Computed values

crystal; symmetry; system; method; remark; result; measured
Mn2Co4Ga2C; -; (101) film, thickness t ≈ 8 Å (ordered-cell indices), Rh substitution at the outermost Co sites; DFT (r2SCAN); -; "density of electronic states g(E) within roughly 0.2 eV on either side of the Fermi level 0.441 states/eV per atom; spin polarization ratio near the Fermi energy -10.83 %; maximum atom-resolved spin moment 3.488 Bohr magnetons"; -
ordered Mo0.125W0.875N; Imm2, no. 44; -; DFT-PBEsol; -; E_form -0.4 eV/atom; -
ZrTa2WC4; I-4m2, no. 119; (100) facet, 11.2 Å slab; DFT-PBEsol; -; computed E_g 0.0 eV; -
BaMg2AgGe; I4mm, no. 107; neutral missing germanium atom (VGe), 25-atom simulation cell, with respect to the elemental phases; TPSS; doubtful: it includes the strain energy of another functional's geometry; formation enthalpy 1.9 eV; -
ordered Mg0.4Zn0.6Se; I-4m2, no. 119; (100) facet, 4.1 Å slab; DFT-PBEsol; -; ionisation energy 6.0 eV; -
BaYCuSe3; P2_1/m, no. 11; (010) facet, 6.1 Å slab; DFT-PBEsol; -; ionisation energy 4.3 eV; -
Ni8AgCu4Sn3; Pmmm; Cd substituting for Sn (site 1 of 2), 1 in 6; DFT (r2SCAN); -; "unit cell dimension a 3.839 Å; b-axis lattice constant 6.928 Å; unit-cell parameter c 7.661 Å; mean dopant-site bond length (CN = 12) 2.634 Å; ΔV_atom/V_atom -0.189 %"; -
Zr2TiO6; P4_2/mnm, no. 136; (001) facet, 14.1 Å slab; hybrid DFT (HSE06); -; computed E_g 4.0 eV; -
HgGeS; P3m1; -; PET-OMat-S (machine-learned potential); -; "shear modulus (VRH average) 5.02 GPa; Young's modulus (Voigt–Reuss–Hill average) 12.95 GPa; elastic stiffness constant C11 45.45 GPa; elastic stiffness constant C12 12.87 GPa; elastic stiffness constant C13 2.29 GPa; elastic stiffness constant C33 6.57 GPa"; -
MgNi4Ag4; I4/mmm; -; DFT (r2SCAN); -; net magnetic moment μ 0.2 μB/atom; -
BaMnP; P4/nmm, no. 129; -; hybrid DFT (HSE06); doubtful: it includes the strain energy of another functional's geometry; E_form -0.4 eV/atom; -
α-cristobalite SiO2; -; (001) facet, 10.6 Å slab; DFT (r2SCAN); -; surface energy γ 2.2 J m⁻²; SiO2 (phase not stated): mean surface energy = 0.287 J/m² (surface free energy in vacuo)
TaMoSi; -; (010) film, approximately 12 Å in thickness, {100}-oriented in the parent tetragonal frame, titanium in place of the outermost tantalum; DFT-PBEsol; -; "density of electronic states g(E) within roughly 0.2 eV on either side of the Fermi level 0.782 states/eV per atom; spin polarization ratio near the Fermi energy 7.82 %; maximum atom-resolved spin moment 0.378 Bohr magnetons"; -
A-type Sm2O3; -; (0001) facet, 5.8 Å slab; DFT-PBEsol; -; work function φ 4.7 eV; Sm2O3 (phase not stated): work function = 3.32 eV (apparent, from Richardson plot, pulsed emission, thermionic emission)
Zr4GeSi; P4/mcc; neutral Ge-on-Si antisite, 24-atom cell, from the pure elements; r²SCAN+SOC; doubtful: it includes the strain energy of another functional's geometry; formation enthalpy 0.1 eV; -
PtPdSi2; Pmc2_1, no. 26; (010) facet, 12.0 Å slab; DFT-PBEsol; -; surface energy γ 2.2 J m⁻²; -
Cs2TlCl5; I4mm, no. 107; (100) facet, 11.6 Å slab; DFT-PBEsol; -; computed E_g 2.4 eV; -
HgGa2Po4; I-42m, no. 121; (101) facet, 16.5 Å slab; HISS+SOC; -; ionisation energy 4.5 eV; -
Pd2CuAl3; P-3m1; neutral Pd-on-Cu antisite, 36-atom cell, from the pure elements; N12; doubtful: it includes the strain energy of another functional's geometry; formation enthalpy -1.3 eV; -
Ca3Ag2Al9; C2/m, no. 12; neutral missing calcium atom (VCa) (12-fold site), 28-atom simulation cell, with respect to the elemental phases; PET-OMat-S (machine-learned potential); -; formation enthalpy 2.4 eV; -
Hf2B3; Cmcm; -; PET-MAD-S 1.6 (machine-learned potential); -; E_form -1.0 eV/atom; -
TiAuAl; I4mm, no. 107; -; r²SCAN+rVV10; doubtful: it includes the strain energy of another functional's geometry; E_form -0.5 eV/atom; -
CaCu2O3; Pmmn, no. 59; chlorine-for-oxygen substitution (ClO) (4-fold site), substituted fraction x = 1/24; DFT (r2SCAN); -; ΔE_sub 2.1 eV; -
SrCaPd4Sn2; P-6m2, no. 187; sodium-for-calcium substitution (NaCa), substituted fraction x = 1/4; DFT-PBEsol; -; ΔE_sub 1.6 eV; -